First-principles data

Task: estimate the r2SCAN+SOC result for the (10-10) face of ordered W0.625Mo0.375 [R32, #155] (slab thickness = 4.1 Å).
Answer: density of states within about 0.2 eV of the Fermi level 0.944 states/eV per atom

Q: What does GGA-PBEsol give for the (110) face of TaIrZn2 [F-43m, #216] (slab thickness = 13.1 Å) (remark: doubtful: the cells may differ in a second way, such as a distortion that only some of them made, so their differences needn't come from the stated change)?
A: The work function is 4.78 eV.

Q: What does GGA-PBEsol give for selenium substituting for iodine (Se_I) (site 2 of 2) in InSnI3 [Cmcm, #63] (substitution level 1/18)?
A: The net spin moment of the cell is 1 μB and the largest spin moment on one atom is 0.230 μB.

Task: estimate the r²SCAN result for the (100) face of Cs2RbMnO4 [Imm2, #44] (slab thickness = 12.5 Å).
Answer: electron affinity 1.44 eV

Q: What does r2SCAN+rVV10 give for FeTa2S6 [C2/m, #12]?
A: The density of states within about 0.2 eV of the Fermi level is 0.164 states/eV per atom, the spin polarisation near the Fermi level is -18.95 % and the largest spin moment on one atom is 2.486 μB.

Task: estimate the WC result for the (110) face of VGeO4 [I4_1md, #109] (slab thickness = 6.6 Å).
Answer: largest spin moment on one atom 1.203 μB

Q: What does r2SCAN+D3(BJ) give for HfPt3Se6Te2 [P3m1, #156]?
A: The density of states within about 0.4 eV of the Fermi level is 0.253 states/eV per atom.

Q: What does GGA-PBEsol give for the (010) face of ZrTiMo2C4 [C2/m, #12] (slab thickness = 6.2 Å)?
A: The density of states within about 0.2 eV of the Fermi level is 0.543 states/eV per atom.

Q: What does MACE-MPA-0 (machine-learned potential) give for the (11-20) surface of GaAlAs2 [P-3m1] (7.5 Å film)?
A: The surface energy is 0.05 J/m².

Task: estimate the SCAN+rVV10 result for RuNi8 [I4/mmm].
Answer: density of states within about 0.4 eV of the Fermi level 0.954 states/eV per atom, spin polarisation near the Fermi level -55.18 % and largest spin moment on one atom 1.638 μB

Q: What does mBEEF give for the (10-10) face of NaLiTa2S4 [P-3m1, #164] (slab thickness = 11.6 Å) (remark: doubtful: it includes the strain energy of another functional's geometry)?
A: The surface energy is 1.32 J/m².

Q: What does HISS give for a neutral H interstitial in NaMgCuF6 [P312] (27-atom cell) (remark: doubtful)?
A: The computed widest gap near the Fermi level is 4.081 eV.

Task: estimate the DFT-LDA result for a neutral silver-site vacancy (V_Ag) in Ag2IrF6 [P-31m, #162] (supercell size: 27 atoms).
Answer: density of states within about 0.4 eV of the Fermi level 0.609 states/eV per atom, spin polarisation near the Fermi level -50.37 %, net spin moment of the cell 3.999 μB and largest spin moment on one atom 0.777 μB

Task: estimate the rVV10 result for phosphorus substituting for selenium (P_Se) (site 4 of 7) in TiSn3SSe7 [P3m1, #156] (substitution level 1/28) (remark: doubtful: the moment doesn't fit the electron count, so bands are partly filled on this k-mesh).
Answer: net spin moment of the cell 0.715 μB and largest spin moment on one atom 0.131 μB

Q: What does DFT-LDA give for the (110) surface of Ta4MoCr [P4/mmm] (11.2 Å film) (remark: doubtful: it includes the strain energy of another functional's geometry)?
A: The surface energy is 2.85 J/m².

Task: estimate the HSE result for RbAmCO5 [P6_3/mmc, #194].
Answer: largest spin moment on one atom 3.347 μB